DFT results

Calculations on HfSnO4 (Cmmm) (-0.75% biaxial strain in the (001) plane) with PW91 yield a theoretical E_gap of 2.4 eV.

Calculations on BaSrHfSnO6 (P4_2/mmc) (-4.5% isotropic strain within the (001) plane) with PBEsol yield an out-of-plane strain ε⊥ for the (001) orientation of 2.732 %.

Calculations on an isolated sheet of WSeTe with HSE06 yield a theoretical minimum direct energy gap of 1.949 eV.

With RPBE, we obtain for SrMn2SbBi (P3m1) a theoretical E_gap of 0.0 eV.

Calculations on cubic perovskite AgMgF3 (Pm-3m) with WC yield a ν_VRH of 0.303, a longitudinal sound speed in the polycrystalline material of 5.191 km s⁻¹, a speed of sound (shear waves, polycrystal) of 2.759 km s⁻¹ and a θD from elastic constants of 400.7 K.

Calculations on Ba2TiPbO6 (Fm-3m) with revPBE yield an electron effective mass of 0.34 m₀.

With PBE, we obtain for LuInSi2O7 (C2) a cell volume per atom of 13 Å³ per atom.

Calculations on ordered Hf0.5Zr0.5GeO4 (I-4) (-0.8% isotropic strain within the (001) plane) with HSE06@PBE yield a theoretical E_gap of 5.9 eV.

With r²SCAN, we obtain for Ca3Pb (Pm-3m) a unit-cell parameter a of 5.047 angstrom, a density ρ of 4.230 g/cm3, an average nearest-neighbor distance of 3.568 angstrom, a shortest Ca–neighbor distance in the first coordination shell of 3.568 angstrom and a largest Ca–ligand distance in the first coordination shell of 3.568 angstrom.

With PET-MAD-S 1.6 (machine-learned potential), we obtain for ordered AlP0.5As0.5 (P-4m2) (-2.4% isotropic strain within the (001) plane) a cell volume per atom of 21 Å³ per atom.

Calculations on Co2ZrSi2 (I4/mmm) (-1% isotropic strain within the (110) plane) with r²SCAN yield a cell volume per atom of 13 Å³ per atom.

Calculations on BaHg2As2 (I4/mmm) ([110] axis strained uniaxially by -2.4%) with PBEsol yield a cell volume per atom of 25 Å³ per atom.

With GW (G₀W₀@LDA), we obtain for MgS (F-43m) (+1.5% [111] uniaxial strain, lateral dimensions fixed) a theoretical minimum direct energy gap of 4.942 eV.

Calculations on InBPSb (R3m) with r²SCAN yield a cell volume per atom of 22 Å³ per atom.

Calculations on Mo2Si5C7 (R3m) with LAK yield a theoretical E_gap of 0.0 eV.

Calculations on ordered Sn0.75Ge0.25Te (R3m) with PBEsol yield a unit-cell parameter a of 8.783 angstrom, a lattice parameter c of 10.89 angstrom, a density ρ of 6.429 g/cm3, an average nearest-neighbor distance of 2.958 angstrom, a shortest Ge–neighbor distance in the first coordination shell of 2.859 angstrom and a largest Ge–ligand distance in the first coordination shell of 2.859 angstrom.